Computed values

According to GGA-PBE, an ultrathin sheet of SnGeTe₂ (remark: doubtful) has an electron affinity (EA) of 3.6 eV.
At the revPBE level, an ultrathin sheet of Sb₂SeTe₂ (+1% biaxial strain in its plane) (remark: doubtful) shows an electron affinity (EA) of 4.3 eV.